Calculations on orthorhombic Ga4In8Sb9P3 [No. 42] with DFT-LDA (remark: doubtful: it includes the strain energy of another functional's geometry) yield a mixing enthalpy with respect to P-4m2 In2GaP3 and P-4m2 In2GaSb3 of 21.14 meV/atom.

Calculations on a (0 1 0)-oriented monoclinic Ga5NPAs3 surface [No. 8] (5.7 Å film) with PET-OMat-S+D3(BJ) (machine-learned potential) yield a surface energy γ of 0.86 J m-2.